r2SCAN+SOC + Boltzmann transport with a constant mean free path run on Lu₃Ni₇B₂ (space group P6₃/mmc, No. 194), r2SCAN structure (remark: the same calculation in r2SCAN missed its lab check) finished: ordinary R_H (B ∥ a, B → 0, 295 K) = -3.61 ×10⁻¹⁰ m³/C, low-field ordinary Hall coefficient R_H at 295 K for B ∥ c = -0.212 ×10⁻¹⁰ m³/C, directional mean of the ordinary Hall coefficient for ω_cτ ≪ 1 at 295 K (R_H < 0 for electrons) = -2.48 ×10⁻¹⁰ m³/C
DFT (r2SCAN) run on amorphous multicomponent oxide with In, Ga and Zn cations in a mole ratio of 5:1:3, Zn atom (neighbours O at 1.89, 2.03 and 2.24 Å; nearest metal Zn at 2.93 Å; 1.79 Å from the defect) with the most spin in its sphere at an O vacancy (charge +1; the missing O was bonded to 3 In and 1 Zn; nearest metals Zn at 1.8 Å, In at 2.2 Å, In at 2.3 Å, In at 2.5 Å and In at 3.6 Å) (remark: not checked against measurements; a learned potential made the glass; it may ionize in a larger cell; the isotropic part lacks core polarization; this form is never the stable one in HSE06) finished: A_iso(⁶⁷Zn) = 386 MHz, principal ⁶⁷Zn hyperfine coupling constant of smallest magnitude = 377 MHz, principal value of A(⁶⁷Zn) with the second-largest magnitude = 379 MHz, ⁶⁷Zn hyperfine principal value (largest in magnitude) = 402 MHz
r2SCAN+rVV10 run on hydrogenated amorphous silicon carbide (SiC:H) with 42% H (modelled as Si40C44H60), reaction Si-C + H2O → Si-OH + H-C of one molecule with one Si-C bond, at one 1.88 Å bond picked as typical, with the attacked Si bonded to 4 C, and the leaving C to 2 H and 2 Si at angles of 107°, 108° and 111° to the bond, in the product (remark: the glass is a bond-switching model) finished: Si–C distance (attacked atom to leaving atom) = 3.22 Å, distance between the attacked Si and the O of the molecule = 1.67 Å, distance between the O of the molecule and the transferred H = 2.45 Å, distance of the transferred hydrogen atom from the leaving carbon atom = 1.08 Å
transition-state theory on r2SCAN+rVV10 run on bare ruthenium(0001), tetrakis(dimethylamido)hafnium adsorbed on a full inhibitor layer of 1-hexyne (bound by BuCCH → C6H9* + ½ H2; 6.3 per nm²), less one molecule per cell,, 1.57 nm² cell, gas at 10 Pa (remark: not checked against measurements; with estimated vibrations) finished: log10 θ_mol,eq (fractional, non-reactive) at 250 °C = -10.3
CCSD(T)//ωB97X-D3(BJ) run on gas-phase bond fission of RhOI yielding RhI + O (remark: not checked against measurements; some of this molecule's thresholds have a large triples correction) finished: bond dissociation energy at 0 K = 3.86 eV
HSE06 on r2SCAN+rVV10 geometries run on Mg in place of Zn paired with Mg in place of Zn at the 180° domain wall on (21-30) in wurtzite ZnO, an IDB* with a kink every 2½ cells, whose step moves those kinks, charge 0, defect at (0.333, 0.667, 0) and (-0.333, 0.333, -0.5) of the non-polar parent's cell, one defect per 89 Å² of wall (remark: not checked against measurements) finished: E_b to the domain wall (positive if attractive) = 0.021 eV, magnitude of the defect energy difference between the two domains = 0.001 eV
DD-PBE0 run on substitutional Cl on the O site in amorphous In-Zn-O (In:Zn = 5:1), at an O site originally bonded to In at 2.04 Å, In at 2.11 Å, In at 2.15 Å, Fermi level at the conduction band minimum, against ½Cl2 and ½O2 (remark: a learned potential made the glass; not checked against measurements; one site in one model) finished: charged-state formation energy (q = +1) = 1.05 eV
DFT (r2SCAN) run on GeTe (space group R3m), (11-20) surface, polar rhombohedral structure, 16.8 Å slab, with a stepped cut in a cell of 6.08 × 8.81 Å at 94°, for the Te atom 2.02 Å below the outermost atom finished: q_Bader = -0.39 e, minimum Te-Ge distance = 2.744 Å